Calculated properties

Crystal & Space group & System & Functional & Remark & Result \\
\hline
Na$_{2}$Mn$_{2}$AsBi & P4mm & - & PBEsol & - & electronic density of states near the Fermi level (within about 0.2 eV) 0.650 states/eV per atom; spin polarisation near the Fermi level -21.17 %; largest local magnetic moment (spin contribution) 3.461 μ_B \\
Hf$_{4}$AlSiC$_{2}$ & Pm & under 20 GPa & r²SCAN & - & electronic density of states near the Fermi level (within about 0.2 eV) 0.239 states/eV per atom \\
Zr$_{2}$S$_{3}$Se & R3m & - & PBE+D3(BJ) & doubtful & electronic density of states near the Fermi level (within about 0.2 eV) 0.190 states/eV per atom \\
GaNbS$_{4}$ & P$\bar{6}$m2 & - & PBE+D3(BJ) & - & electronic density of states near the Fermi level (within about 0.2 eV) 1.005 states/eV per atom \\